{"compound": "monoclinic Tl₂WO₆", "space_group": "P2₁/c, no. 14", "method": "r²SCAN", "volume [A^3/atom]": 13.1}
{"compound": "AuAl7F24", "space_group": "P-1", "system": "no spin", "method": "r²SCAN0", "volume [A^3/atom]": 10.8}
{"compound": "orthorhombic Hf₄ZnN₂", "space_group": "Cmcm, no. 63", "method": "r²SCAN", "volume [A^3/atom]": 14.9}
{"compound": "Ca2Al2S5", "space_group": "C2/c", "method": "HSE06", "volume [A^3/atom]": 22.9}
{"compound": "NbRh4Ge", "space_group": "P4/mmm", "method": "r²SCAN", "volume [A^3/atom]": 14.3}
{"compound": "rhombohedral Mn₂Co₈Ru₁₀B", "space_group": "R3̄m, no. 166", "method": "r²SCAN", "volume [A^3/atom]": 12.5}
{"compound": "perovskite mercury titanate", "space_group": "R3̄c, no. 167", "method": "HSE06", "volume [A^3/atom]": 11.3}
{"compound": "Ti₄SiC₃ MAX phase", "method": "r²SCAN", "volume [A^3/atom]": 11.6}
{"compound": "rhombohedral InSbSe₂", "space_group": "R3̄m, no. 166", "method": "r²SCAN+rVV10", "volume [A^3/atom]": 26.6}
{"compound": "hexagonal NaInB₂N₂", "space_group": "P6₃/mmc, no. 194", "method": "r²SCAN", "volume [A^3/atom]": 17.4}
{"compound": "rhombohedral YbGeF₆", "space_group": "R3̄, no. 148", "method": "r²SCAN", "volume [A^3/atom]": 14.8}
{"compound": "rhombohedral DyZnAsO", "space_group": "R3̄m, no. 166", "method": "HSE06", "volume [A^3/atom]": 17.4}
{"compound": "trigonal TlSi₁₅As", "space_group": "P3m1, no. 156", "method": "r²SCAN", "volume [A^3/atom]": 21.5}
{"compound": "hexagonal Lu₂Co₃Ga", "space_group": "P6₃/mmc, no. 194", "method": "r²SCAN", "volume [A^3/atom]": 15.6}
{"compound": "Sc2Ga4O9", "space_group": "P63/mcm", "method": "r²SCAN", "volume [A^3/atom]": 10.7}
{"compound": "monoclinic Ag₂Nb₃O₇F₃", "space_group": "P2₁, no. 4", "method": "r²SCAN+rVV10", "volume [A^3/atom]": 12.3}
{"compound": "orthorhombic RuRh₄Pd₂Hg₃Ga₆", "space_group": "Pmmm, no. 47", "method": "r²SCAN", "volume [A^3/atom]": 15.5}
{"compound": "BaBi2Te4", "space_group": "Pnma", "method": "r²SCAN+rVV10", "volume [A^3/atom]": 36.8}
{"compound": "trigonal Sr₂CdS₃", "space_group": "P3̄m1, no. 164", "method": "r²SCAN+rVV10", "volume [A^3/atom]": 24.6}
{"compound": "Zr5CuHg4", "space_group": "P4/m", "system": "no spin", "method": "r²SCAN", "volume [A^3/atom]": 20.4}
{"compound": "monoclinic Zn₁₀Ti₁₉O₄₈", "space_group": "C2, no. 5", "method": "HSE06", "volume [A^3/atom]": 11.1}
{"compound": "trigonal Nb₂Sn₃C", "space_group": "P3̄m1, no. 164", "method": "r²SCAN+rVV10", "volume [A^3/atom]": 19.5}
{"compound": "Sr3IrO6", "space_group": "P21/c", "method": "r²SCAN", "volume [A^3/atom]": 14.7}
{"compound": "monoclinic SmAl₄C₃N", "space_group": "P2₁/m, no. 11", "method": "r²SCAN", "volume [A^3/atom]": 12.3}